DFT results

MoVS2Te2 (P-6m2)
functional: optB86b-vdW
magnetization M: 0.16 Bohr magnetons per atom

HfZr2CN2 (P3m1)
functional: DFT-PBE
formation energy per atom: -1.53 eV per atom